With HSE12, we obtain for the (112̄0) face of TiVMo₂N₄ (P6̄m2) (5.6 Å film) (remark: doubtful) a calculated bandgap of 0.27 eV.
Calculations on Cs₂PdSeTe (Imm2) with PBEsol yield a calculated largest gap near E_F of 0.806 eV and a calculated HOMO-LUMO gap of 0.806 eV.
With r2SCAN, we obtain for Co5WSi4 (P4/mmm) an electronic DOS in a window of about ±0.4 eV centered on the Fermi energy of 0.305 states/eV per atom, a spin polarization near the Fermi level of 28.97 % and a max. atomic spin moment m_s of 0.914 μ_B.
With HSE06, we obtain for a (010) surface slab of IrTe₅ (about 8 Å thick, with S for the outermost Te) a calculated bandgap of 0.00 eV.
Calculations on AuCu3-type YbSn₃ with PBEsol yield a ΔH_f of -0.55 eV/atom. When it is measured, the formation enthalpy is -45.86 kcal/mol (AuCu3 type, 298 K, DTA).
With HSE06, we obtain for Ba₃Os₂RuRh₃P₆ (F222) a ΔH_f of -1.09 eV/atom.
Calculations on In at the Pd position in Ti₆PdAu (Pm3̄) (1 in 4) with HSE06 (remark: doubtful: it includes the strain energy of another functional's geometry) yield an energy of substitution of 0.56 eV.
Calculations on CsLiHgSe₂ (I4̄m2) with LDA yield an effective mass of electrons of 0.13 mₑ.
Calculations on the neutral P vacancy in YZrPSe (R3m) (28-atom cell, from the pure elements) with r2SCAN yield an energy of formation of 4.45 eV.
Calculations on a (010) surface slab of Sr₂Ag₂Ge (about 12 Å thick (on the ordered crystal's own axes)) with PBEsol yield a unit cell dimension a of 8.542 Å, a unit-cell parameter b of 11.52 Å, an average nearest-neighbor distance ⟨d_NN⟩ of 2.885 Å and a vertical height h between the lowest and highest atoms of 10.64 Å.
Calculations on the (100) face of Pb₄SnTe₅ (Immm) (6.8 Å film) with r2SCAN (remark: doubtful: the gap is so narrow that the bands may be crossed or inverted) yield a calculated direct band gap of 0.128 eV. Experiment gives Pb0.8Sn0.2Te (alloy, Fm-3m) a band gap of 0.21 eV (300 K, p-type, near-surface region, from extrapolation of capacitance curve, electrolyte capacitance-voltage).
With r2SCAN, we obtain for IrAl3 (P42/mnm) an atomic volume of 17.1 Å^3/atom.
Calculations on MgLaIrSi₂ (I4̄m2) with PBEsol yield a ΔH_f of -0.74 eV/atom.
Calculations on Ti3CoPd2 (P4/mmm) with SOGGA yield an electronic DOS in a window of about ±0.2 eV centered on the Fermi energy of 1.313 states/eV per atom, a spin polarization near the Fermi level of 3.16 % and a max. atomic spin moment m_s of 0.285 μ_B.
With r2SCAN+SOC, we obtain for VW₇Mo₄Pd₄ (I4mm) (remark: doubtful: the average over energy may be far from the value at the Fermi level itself, and can even change the other way) an electronic DOS in a window of about ±0.4 eV centered on the Fermi energy of 0.682 states/eV per atom.
With PET-OMAD-S (machine-learned potential), we obtain for the neutral In vacancy (6-fold site) in MgSnIn₄Se₈ (R3m) (28-atom cell, from the pure elements) an energy of formation of 1.74 eV.
Calculations on the (010) face of Rb₂HOCl (P2₁/m) (8.8 Å film) with SevenNet-l3i5 (machine-learned potential) yield a surface energy of 0.19 J m⁻².
With HISS, we obtain for the (112̄0) face of Li₂PbF₆ (P3̄1m) (10.1 Å film) a calculated bandgap of 3.08 eV.
Calculations on Zr₂ZnN (Cmcm) with r2SCAN+SOC yield a calculated bandgap of 0.00 eV.
Calculations on the neutral Ge vacancy (site 2 of 3) in Ge₃Sb₂Se₃Te₃ (P1) (33-atom cell) with PBEsol yield an electronic DOS in a window of about ±0.4 eV centered on the Fermi energy of 0.270 states/eV per atom.
Calculations on the (112̄0) face of CaIrGaAl (R3m) (12.8 Å film) with HSE06 yield an electronic DOS in a window of about ±0.2 eV centered on the Fermi energy of 0.334 states/eV per atom.
Calculations on Ag substituting for In in Rh3In3Ga (R-3m) (16.7% Ag) with N12 yield an electronic DOS in a window of about ±0.4 eV centered on the Fermi energy of 0.473 states/eV per atom.
With PET-OMAD-S (machine-learned potential), we obtain for the (110) face of RhZnSn (F4̄3m) (8.6 Å film) a surface energy of 1.12 J m⁻².
With optPBE-vdW, we obtain for the neutral vanadium vacancy (site 3 of 3) in V₅Al₂C₃ (R3̄m) (40-atom cell, from the pure elements) (remark: doubtful: it includes the strain energy of another functional's geometry) an energy of formation of 3.09 eV.